First-principles data

We ran LAK on PbGe₄Se₃Te₂ (I4mm) (remark: doubtful: it includes the strain energy of another functional's geometry) and found that its energy of formation is -0.1 eV/atom.